We ran ωB97M(2) with measured sublimation enthalpies and rev-vdW-DF2's formation energy of the solid on the growth of solid Ru<sub>2</sub>Si<sub>3</sub> from vapor-phase reactants (2 Ru(CO)<sub>5</sub> + 3 SiH<sub>3</sub>N(CH<sub>3</sub>)<sub>2</sub> → Ru<sub>2</sub>Si<sub>3</sub> + 3 CH<sub>3</sub>NCH<sub>2</sub>↑ + 10 CO↑ + 6 H<sub>2</sub>↑) (remark: the same calculation in ωB97M-V missed its lab check) and found that its reaction enthalpy at 298 K is 5.30 eV.
When the reaction Co(tmeda)Cl2(g) + 3/2 Si2H6(g) → CoSi2(s) + tmeda(g) + SiCl2(g) + 9/2 H2(g) (tmeda: tetramethylethylenediamine) is calculated with ωB97M(2) with measured sublimation enthalpies and rev-vdW-DF2's formation energy of the solid (remark: the same calculation in ωB97M-V missed its lab check), the reaction enthalpy at 298 K is -0.56 eV.
We ran ωB97M-V with measured sublimation enthalpies on the reaction Ir(C2H4)2(acac)(g) + 5/2 H2(g) → Ir(s) + 2 C2H4(g) + 2 CO(g) + 3 CH4(g) (acac: acetylacetonate) (remark: this method missed its lab check) and found that its reaction enthalpy at 298 K is -1.12 eV.
We ran ωB97M(2) with measured sublimation enthalpies and rev-vdW-DF2's formation energy of the solid on the reaction 3/2 [RhCl(CO)2]2(g) + 11 SiH3Cl(g) → Rh3Si4(s) + 7 SiCl2(g) + 6 CO(g) + 33/2 H2(g) (remark: the same calculation in ωB97M-V missed its lab check) and found that its reaction enthalpy at 298 K is 5.62 eV.
When the reaction NbH3Cp2(g) + 4 SiH3N(CH3)2(g) → NbSi2(s) + 2 cyclo[CH(SiH3)CHCHCHCH](g) + 4 CH3NCH2(g) + 13/2 H2(g) is calculated with ωB97M-V with measured sublimation enthalpies and rev-vdW-DF2's formation energy of the solid (remark: this method missed its lab check), the reaction enthalpy at 298 K is 4.46 eV.
We ran CCSD(T) with measured sublimation enthalpies and rev-vdW-DF2's formation energy of the solid on the reaction Ti(N(CH3)2)4(g) + 3 Al(CH3)3(g) → Al3Ti(s) + 4 CH3NCH2(g) + 5/2 C2H6(g) + 4 CH4(g) and found that its reaction enthalpy at 298 K is 0.79 eV.
When the reaction Ta(CH3O)5(g) + 2 SiHCl3(g) → TaSi2(s) + 5 CO(g) + 11/2 H2(g) + 6 HCl(g) is calculated with CCSD(T) with measured sublimation enthalpies and rev-vdW-DF2's formation energy of the solid, the reaction enthalpy at 298 K is 11.56 eV.
We ran ωB97M(2) with measured sublimation enthalpies on the reaction RhCp(CO)2(g) + 5 HCOOH(g) → Rh(s) + 12 CO(g) + 15/2 H2(g) (remark: the same calculation in ωB97M-V missed its lab check) and found that its reaction enthalpy at 298 K is 7.91 eV.
When the reaction MoO2F2(g) + 1/4 (CH3)3CNH2(g) → Mo(s) + CO2(g) + 1/4 NH3(g) + 2 HF(g) is calculated with CCSD(T) with measured sublimation enthalpies, the reaction enthalpy at 298 K is 0.32 eV.
We ran ωB97M(2) with measured sublimation enthalpies and rev-vdW-DF2's formation energy of the solid on the reaction 2 Ni(Me-amd)2(g) + SiH3Cl(g) → Ni2Si(s) + 3 HMe-amd(g) + CH3NCCH2(g) + HCN(g) + H2(g) + HCl(g) (HMe-amd: N,N'-dimethylacetamidine, Me-amd: N,N'-dimethylacetamidinate) (remark: the same calculation in ωB97M-V missed its lab check) and found that its reaction enthalpy at 298 K is 1.02 eV.
We ran ωB97M(2) with measured sublimation enthalpies and rev-vdW-DF2's formation energy of the solid on NiSi<sub>2</sub>(s) growth from Ni(CH<sub>2</sub>CHCH<sub>2</sub>)<sub>2</sub> and Si<sub>2</sub>H<sub>6</sub> vapors with 2 CH<sub>3</sub>CHCH<sub>2</sub> and 2 H<sub>2</sub> as gaseous by-products per formula unit (remark: the same calculation in ωB97M-V missed its lab check) and found that its reaction enthalpy at 298 K is -2.12 eV.
We ran ωB97M-V with measured sublimation enthalpies on deposition of solid Ru from gaseous Ru(CH<sub>2</sub>CHCHCH<sub>2</sub>)(CO)<sub>3</sub> and HCOOH by Ru(CH<sub>2</sub>CHCHCH<sub>2</sub>)(CO)<sub>3</sub> + 4 HCOOH → Ru + 11 CO + 7 H<sub>2</sub>, with all other species gaseous (remark: this method missed its lab check) and found that its reaction enthalpy at 298 K is 7.07 eV.
We ran CCSD(T) with measured sublimation enthalpies and rev-vdW-DF2's formation energy of the solid on the reaction 3 Ir(C2H4)2Cp(g) + 5/3 Si3H8(g) → Ir3Si5(s) + 3 CpH(g) + 6 C2H4(g) + 31/6 H2(g) and found that its reaction enthalpy at 298 K is -5.85 eV.
When PtSi(s) growth from Pt(PF<sub>3</sub>)<sub>4</sub> and SiH<sub>4</sub> vapors with 4 PF<sub>3</sub> and 2 H<sub>2</sub> as gaseous by-products per formula unit is calculated with ωB97M-V with measured sublimation enthalpies and rev-vdW-DF2's formation energy of the solid (remark: this method missed its lab check), the reaction enthalpy at 298 K is -0.06 eV.
We ran ωB97M-V with measured sublimation enthalpies and rev-vdW-DF2's formation energy of the solid on the reaction of gaseous Mo(C<sub>6</sub>H<sub>6</sub>)<sub>2</sub> with 2 SiH<sub>4</sub>(g) to give solid MoSi<sub>2</sub>, 2 C<sub>6</sub>H<sub>6</sub>(g) and 4 H<sub>2</sub>(g) (remark: this method missed its lab check) and found that its reaction enthalpy at 298 K is -3.88 eV.
We ran ωB97M(2) with measured sublimation enthalpies and rev-vdW-DF2's formation energy of the solid on the reaction 2 Ir(CH2CHCH2)(CO)3(g) + 9 Al(CH3)3(g) → Ir2Al9(s) + 33/2 C2H2(g) + 6 CO(g) + 29 H2(g) (remark: the same calculation in ωB97M-V missed its lab check) and found that its reaction enthalpy at 298 K is 43.48 eV.
We ran ωB97M-V with measured sublimation enthalpies and rev-vdW-DF2's formation energy of the solid on the reaction IrCp(CO)2(g) + 2 Al(C2H5)3(g) → IrAl(s) + AlCp(g) + 3 C2H4(g) + 3 C2H6(g) + 2 CO(g) (remark: this method missed its lab check) and found that its reaction enthalpy at 298 K is 0.04 eV.
When the reaction Al(CH3CH(CH2)CH3)3(g) + Co(acac)2(g) → CoAl(s) + 3 CH3C(CH2)CH3(g) + 2 CH3CCH(g) + 4 CO(g) + 9/2 H2(g) (acac: acetylacetonate) is calculated with ωB97M-V with measured sublimation enthalpies and rev-vdW-DF2's formation energy of the solid (remark: this method missed its lab check), the reaction enthalpy at 298 K is 8.26 eV.
We ran CCSD(T) with measured sublimation enthalpies and rev-vdW-DF2's formation energy of the solid on the reaction Ti(N(CH3)2)2Cl2(g) + 3 SiH2Cl2(g) → TiSi2(s) + 2 CH3NCH2(g) + SiCl2(g) + H2(g) + 6 HCl(g) and found that its reaction enthalpy at 298 K is 8.06 eV.
When the reaction ScCp3(g) + 5/2 [AlI3]2(g) + 8 H2(g) → Al3Sc(s) + 2 AlCp(g) + CpH(g) + 15 HI(g) is calculated with ωB97M(2) with measured sublimation enthalpies and rev-vdW-DF2's formation energy of the solid (remark: the same calculation in ωB97M-V missed its lab check), the reaction enthalpy at 298 K is 19.82 eV.
When the reaction RhH(PF3)4(g) + Al(CH3)3(g) → RhAl(s) + 4 PF3(g) + C2H6(g) + CH4(g) is calculated with ωB97M(2) with measured sublimation enthalpies and rev-vdW-DF2's formation energy of the solid (remark: the same calculation in ωB97M-V missed its lab check), the reaction enthalpy at 298 K is -1.06 eV.